Calculated properties

Task: estimate the PET-OMat-S (machine-learned potential) result for Cr substituting for Mn in MnRu2Sb (Fm-3m) (1 in 8).
Answer: energy of substitution 0.5 eV